First-principles data

r2SCAN+U predicts that FeMnO24P6Sb2Ti (space group P1) has an enthalpy of formation of -2.32 eV atom⁻¹.
r2SCAN+rVV10 predicts that Ge3Li6S8Te2Zn (space group C2) has an enthalpy of formation of -0.94 eV atom⁻¹.
HSE06 gives BaLaAlO4 (space group Pnma) an enthalpy of formation of -3.19 eV atom⁻¹.
r2SCAN gives GeO2 (space group R-3) an enthalpy of formation of -1.73 eV atom⁻¹. Measurements on GeO2 (quartz type, P3121) find a formation enthalpy of -131.7 kcal/mol, or -1.904 eV/atom.
r2SCAN+rVV10 predicts that BaS2Zn (space group C2/c) has an enthalpy of formation of -1.63 eV atom⁻¹.
r2SCAN predicts that As4Fe8GaKMn2 (space group P2/m) has an enthalpy of formation of -0.14 eV atom⁻¹.
r2SCANh predicts that As31AuGe8Si8Zn16 (space group P1) has an enthalpy of formation of -0.25 eV atom⁻¹.
HSE06 gives HgCdO2 (space group R-3m) an enthalpy of formation of -0.69 eV atom⁻¹.
r2SCAN predicts that N4ScTi4 (space group C2/m) has an enthalpy of formation of -1.84 eV atom⁻¹.
r2SCAN+rVV10 gives Bi17CaMg18Na17Rh (space group Cm) an enthalpy of formation of -0.49 eV atom⁻¹.
r2SCAN gives Y2BiO2 (space group P-3m1) an enthalpy of formation of -2.83 eV atom⁻¹.
r2SCAN+U+rVV10 predicts that Br48Cu8MoTl23 (space group P-1) has an enthalpy of formation of -0.74 eV atom⁻¹.